clean (110) surface of tungsten, trichloro(propyl)silane adsorbed, supercell area of 1.13 nm²; r²SCAN+rVV10; shortest distance from the molecule's Cl to the surface's W 2.72 Å; q_Bader of the adsorbed molecule -0.12 e